Calculated properties

YAuO2 (C2/m), in the unit cell of AuBiO2 by DFT-PBEsol (remark: doubtful) → directionally averaged hole effective mass (harmonic mean) 1.150 m0
Ag2MgSiTe4 (I-42m), under uniaxial strain of -1.5% in the [110] direction, other dimensions fixed by DFT (LDA) → directionally averaged hole effective mass (harmonic mean) 0.209 m0